DFT results

| formula | space group | system | theory | result |
|---|---|---|---|---|
| AsGaInN | R3m | at 2 GPa | rVV10 | lattice parameter along the a axis 3.140 Å; c-axis length 26.11 Å; density 6.108 g/cc; mean nearest-neighbor separation 2.170 Å; min. Ga–1NN distance 1.935 Å; maximum first-shell bond length around gallium 1.935 Å |
| ordered PbHf₀.₅Ti₀.₅O₃ | P4/mmm | - | PBEsol | lattice parameter along the a axis 4.035 Å; c-axis length 7.984 Å; density 9.410 g/cc; mean nearest-neighbor separation 2.137 Å |
| HfNbO₄ | Pmmn | +1% biaxial strain in the (001) plane | PBE | lattice parameter along the a axis 3.610 Å; length of lattice vector b 3.628 Å; c-axis length 10.33 Å; density 8.231 g/cc; mean nearest-neighbor separation 2.060 Å; min. O–1NN distance 2.049 Å |
| C₄MoNbTa₂ | C2/m | +0.75% biaxial strain in the (100) plane | PBEsol | lattice parameter along the a axis 10.29 Å; length of lattice vector b 3.142 Å; c-axis length 5.464 Å; density 11.44 g/cc; mean nearest-neighbor separation 2.196 Å; min. Mo–1NN distance 2.218 Å |